Formula, Space group, Functional, Remark, Result
ScPdCoGa, F-43m, HSE, not the ground state, calculated band gap 0.00 eV
Sn₂MgO₅, "Cmcm, no. 63", rigid-ion Morse (force field), -, average volume per atom 13.0 Å³/atom
TaBiO₄, "Cmc2₁, no. 36", r²SCAN, without LO-TO splitting, highest-frequency Γ mode without LO–TO splitting 913 cm⁻¹
CaBi2SO3, Cm, GGA-PBEsol, -, average electron effective mass 0.44 m_e